DFT results

## hydroxylated α-cristobalite SiO2(101) (single silanols, 4.9 OH/nm²), O atom (in Cl2HO3Si; bonded to 2 O) of the adsorbed product of the step O-SiHCl2* + O3 → O-SiCl2(OOOH)* (earlier: SiHCl3 binds at O-H and loses Cl as HCl), coverage 0.61 per nm²
r2SCAN ΔSCF on r2SCAN+rVV10 geometries results
remark: not checked against measurements; the product may have lower forms
initial-state part of the O 1s shift (relative to O bonded to 2 O in gaseous O3): -4.20 eV

## Si0.5Ge0.5(100) with Si–OH and Ge–H on every dimer, alternating sides along the dimer row, O atom (bonded to Ru, and to Si of the surface; one of 2 alike) of intact adsorbed RuO4, coverage 0.82 per nm²
r2SCAN ΔSCF on r2SCAN+rVV10 geometries results
remark: not checked against measurements; one random arrangement of the alloy; at best metastable, as a reacted form is lower; a bond of the surface opens
O 1s CLS in the initial-state approximation, relative to O bonded to Ru in isolated RuO4 molecules: -2.54 eV